Ba<sub>2</sub>AuIn<sub>5</sub> in Amm2, No. 38
functional: r2SCAN with the coupling to phonons
γ (r2SCAN): 10.57 mJ/(mol K²)

orthorhombic MgGeN<sub>2</sub>
functional: TASK
theoretical difference between the minimum direct gap and the fundamental gap with the TASK functional: 0.00 eV